Simulation summary

Formula, Symmetry, System, Method, Remark, Result
alpha-alumina, R-3c, "Ge(Al), charge 0, spin 1/2, about C3 symmetry, nucleus: Al with 6 O at 1.84 to 1.98 Å, 2.85 Å from the atom with the most spin, mean of 3 alike", DD-PBE0 on HSE06 geometries, this charge is never the stable one; the isotropic part lacks core polarization, isotropic hyperfine parameter a for ²⁷Al -4.51 MHz; ²⁷Al anisotropic hyperfine constant b (A∥ = a + 2b) 0.47 MHz
the reaction CH3CH(CH3)OH* → CH3CH(CH3)O* + H* on Ir(111) precovered with 11.6 F per nm², -, 1.03 nm² cell, harmonic transition-state theory on r²SCAN+rVV10//rev-vdW-DF2, "the same calculation in rev-vdW-DF2 missed its lab check on clean surfaces' barriers; any barrier to entering the layer is left out; may be too fast, as any rise to the separated fragments isn't counted", log10 of the unblocked reaction probability per gas-surface encounter at 300 °C (no blocking by the layer) 0.0
amorphous TiO2 with 4.1 OH per nm², -, "reaction Ru(tmm)(CO)3 → Ru(tmm)(CO)2* + CO (Ru(tmm)(CO)3 = tricarbonyl(trimethylenemethane)ruthenium) at a full inhibitor layer of trimethoxy(propyl)silane (bound by Si(nPr)(OMe)3 + H* → SiC5H13O2* + CH4O; 2.0 per nm²), 1.46 nm² cell", rev-vdW-DF2//r²SCAN+rVV10, not checked against measurements; one patch of a glass that a learned potential made, "ETS − E(separated reactants) 1.35 eV; Ea from the adsorbed state 1.94 eV; ΔETS = ETS(with inhibitor) − ETS(without inhibitor), best site on each surface 0.30 eV; reaction energy from the separated reactants to the adsorbed products 0.93 eV; overall energy change of reaction from isolated reactants to isolated products 1.12 eV"
"B2H6 adsorbed on bare CoSi2(111), ending in a Si-Co-Si trilayer", -, "coverage 0.91 per nm², intact", vdW-DF2, "not checked against measurements; at best metastable, as a reacted form is lower in r2SCAN+rVV10", "adsorption energy, defined as E(adsorbate/surface) − E(surface) − E(free adsorbate) -0.23 eV"